Computed values

Formula  Symmetry  Case  Functional  Remark  Result
Si  -  defect pair of a substitutional Sb atom and interstitial Cl, net spin 1 μB at charge +1 and 0 μB at charge 0, in a metastable form at charge 0  HSE06  one charge is never the lowest (negative U); the pair isn't bound at some charges; such energies were too low in their lab check  vertical luminescence energy for conduction-band electron capture, initial defect charge +1 0.10 eV; vertical excitation energy from the defect level to the CBM, initial charge state 0 0.63 eV; classical (Franck-Condon) emission energy for radiative hole capture at charge 0 0.51 eV; vertical excitation energy from the VBM to the defect level, initial charge state +1 1.04 eV
baddeleyite-type HfO2  -  Hg substitutional on Hf, net spin 0 μB at charge 0 and 1 μB at charge -1  HSE06  a lower electronic state was found; such energies were too low in their lab check  vertical luminescence energy for conduction-band electron capture, initial defect charge 0 0.14 eV
beta-Si3N4  -  defect pair of the N vacancy and the Si vacancy, on the N site with 3 Si neighbours at a mean 1.74 Å, net spin 0 μB at charge -1 and 1 μB at charge -2, in a metastable form at charge -2  HISS  a lower electronic state was found; one charge is never the lowest (negative U); such values missed their lab check  vertical luminescence energy for conduction-band electron capture, initial defect charge -1 0.15 eV; vertical excitation energy from the defect level to the CBM, initial charge state -2 6.51 eV; classical (Franck-Condon) emission energy for radiative hole capture at charge -2 0.12 eV; vertical excitation energy from the VBM to the defect level, initial charge state -1 6.47 eV
4H-SiC  P63mc  interstitial Ta, net spin 0 μB at charge +3 and 1 μB at charge +2  r2SCAN  such energies were too low in their lab check  vertical luminescence energy for conduction-band electron capture, initial defect charge +3 1.52 eV; vertical excitation energy from the defect level to the CBM, initial charge state +2 2.33 eV; classical (Franck-Condon) emission energy for radiative hole capture at charge +2 0.28 eV; vertical excitation energy from the VBM to the defect level, initial charge state +3 1.09 eV
β-Ga2O3  C2/m  Hg on Ga's site, on the Ga site with 6 O neighbours at a mean 2.00 Å, net spin 1 μB at charge 0 and 0 μB at charge -1  DD-r2SCAN  such values missed their lab check  vertical luminescence energy for conduction-band electron capture, initial defect charge 0 2.22 eV; vertical excitation energy from the defect level to the CBM, initial charge state -1 4.32 eV
α-quartz SiO2  -  P substitutional on Si, net spin 1 μB at charge 0 and 0 μB at charge -1, in a metastable form at charge -1  HSE06  one charge is never the lowest (negative U); such energies were too low in their lab check  vertical luminescence energy for conduction-band electron capture, initial defect charge 0 0.08 eV; vertical excitation energy from the defect level to the CBM, initial charge state -1 4.15 eV; classical (Franck-Condon) emission energy for radiative hole capture at charge -1 3.67 eV; vertical excitation energy from the VBM to the defect level, initial charge state 0 7.74 eV